Calculated properties

crystal & symmetry & system & method & index of refraction n(λ → ∞) at the independent-particle level with spin-orbit effects & zero-frequency IPA birefringence including spin–orbit interaction \\
\hline
ThIrSb & F4̄3m & gap: HSE06, wavelength: 589, thickness: 500 & PBE with spin-orbit coupling, by independent particles and with the shift to HSE06's gap, at long wavelengths & 4.33 & 0.000 \\
Hg₆(PF₆)Te₄F₃ & R3 & gap: HSE06, wavelength: 589, thickness: 500 & r2SCAN with spin-orbit coupling, by independent particles and with the shift to HSE06's gap, at long wavelengths & 2.00 & 0.011 \\
LiSb(CO₃)₂ & R3̄ & gap: HSE06, wavelength: 589, thickness: 500 & r2SCAN with spin-orbit coupling, by independent particles and with the shift to HSE06's gap, at long wavelengths & 1.99 & 0.265 \\
Cs₂Ag₃I₇ & Pm & gap: HSE06, wavelength: 589, thickness: 500 & r2SCAN with spin-orbit coupling, by independent particles and with the shift to HSE06's gap, at long wavelengths & 2.33 & 0.979 \\
KSbBr₄ & Pnna & gap: HSE06, wavelength: 589, thickness: 500 & r2SCAN with spin-orbit coupling, by independent particles and with the shift to HSE06's gap, at long wavelengths & 2.09 & 0.078 \\
LiBi(CO₃)₂ & R3̄ & gap: HSE06, wavelength: 589, thickness: 500 & r2SCAN with spin-orbit coupling, by independent particles and with the shift to HSE06's gap, at long wavelengths & 1.96 & 0.246 \\